Computed values

Formula; Symmetry; System; Functional; Remark; Result; experimental value
W2MoGe2Si4; Fmm2; tungsten-site vanadium (next to 2 Ge and 8 Si), substitution level 1/6; PBEsol; -; density of states within about 0.4 eV of the Fermi level 0.229 states/eV per atom; -
GaAl3O6; R3; -; vdW-DF-cx; -; volume 9.0 Å³ per atom; -
fcc Cu; -; Au_Cu, substitution level 1/27; PBEsol; -; "lattice constant a 3.592 Å; mean distance from the doped site to its 12 nearest neighbours 2.586 Å; change in volume per atom 2.152 %"; -
In2SeS; Cm; sheet, 1 layer; PBE+D3(BJ); -; "mean distance to the nearest neighbour 2.578 Å; height between the outermost atoms 5.455 Å; lattice constant a 3.938 Å; lattice constant b 13.62 Å"; -
Nb2W2Se5Te3; P3m1; Va_Te^{0} (site 3 of 3), 36 atoms per supercell; rev-vdW-DF2; -; "mean outward shift of the defect site's first shell of neighbours -0.087 Å; largest shift of a host atom 0.112 Å"; -
Ge3Si3N8; P-6; Si_Ge^{0}, 28 atoms per supercell, pure elements as reference; LDA; -; defect formation energy -2.49 eV; -
Bi3SbSe2Te4; Pm; -; PBE+D3(BJ); -; energy of formation -0.25 eV per atom; -
HfTiN(100) surface; Pmn21; 6.3 Å slab; PBE; -; "mean distance to the nearest neighbour 2.040 Å; distance between the film's outermost nuclei 4.619 Å; shortest distance between two atoms 1.911 Å"; -
cassiterite (SnO2); -; (100) surface, 12.1 Å slab; r²SCAN; -; surface energy 1.48 J/m²; -
BiSeCl; Pnma; -; PBE; doubtful: this method may have relaxed the cell to another structure than the given one; "lattice constant a 12.89 Å; lattice constant b 4.158 Å; lattice constant c 7.804 Å; density 5.137 g/cm³; mean distance to the nearest neighbour 2.861 Å; shortest distance between two atoms 2.817 Å"; -
InGaSb2(11-20) surface; P3m1; 4.5 Å slab; PBE; -; electron affinity 3.51 eV; -
Al6As2PSb3; Cm; -; SCAN; doubtful: it includes the strain energy of another functional's geometry; energy of formation -0.38 eV per atom; -
rock-salt MgO; -; Sb_Mg, substitution level 1/16; HSE06; -; "calculated widest gap near the Fermi level 3.681 eV; calculated gap between filled and empty levels 0.000 eV; net spin moment of the cell 1 μB; largest spin moment on one atom 0.253 μB"; undoped MgO (Fm-3m): band gap = 7.8 eV (direct)
NbP(110) surface; I41md; 3.5 Å slab; r²SCAN; -; "mean distance to the nearest neighbour 2.457 Å; distance between the film's outermost nuclei 2.769 Å; shortest distance between two atoms 2.436 Å"; -
CdSnMoO6(11-20) surface; P312; 10.7 Å slab; PBE; -; electron affinity 5.47 eV; -
In3As2Sb; Pm; neutral Sb-on-In antisite (site 1 of 6), 24-atom cell; PBE; -; "mean outward shift of the defect site's first shell of neighbours 0.091 Å; largest shift of a host atom 0.161 Å"; -
SiSSe; -; Bi_Se in a sheet, substitution level 1/12; PBE; -; largest spin moment on one atom 0.160 μB; -
B2 MgLa(110) surface; Pm-3m; 14.0 Å slab; r²SCAN; -; work function 3.28 eV; -
Mo4S3Se5; P3m1; -; PBE+D3(BJ); -; "calculated widest gap near the Fermi level 0.621 eV; calculated gap between filled and empty levels 0.621 eV"; -
YNbO4; P2/c; -; PBEsol; without LO-TO splitting; top optical phonon 795 cm⁻¹; YNbO4 (M fergusonite (monoclinic), C2/c): highest zone-centre phonon = 832 cm⁻¹ (Raman-active modes only, Raman spectroscopy)
β-Sn3N4; P63/m; neutral N vacancy (site 2 of 2), 28-atom cell; PBE; doubtful; "net spin moment of the cell 0.331 μB; largest spin moment on one atom 0.052 μB"; -
AlGa3P2As2; Pm; -; MACE-MPA-0 (machine-learned potential); -; energy of formation -0.43 eV per atom; -
diaspore (HAlO2); -; (110) surface, 5.5 Å slab; PBE+D4; doubtful: it includes the strain energy of another functional's geometry; surface energy 1.44 J/m²; HAlO2 (boehmite, Cmcm): mean surface energy = 0.5 J/m² (surface enthalpy)
In4GaAs2Sb3(11-20) surface; R3m; 6.8 Å slab; revPBE+D3(BJ); doubtful: it includes the strain energy of another functional's geometry; surface energy 0.61 J/m²; -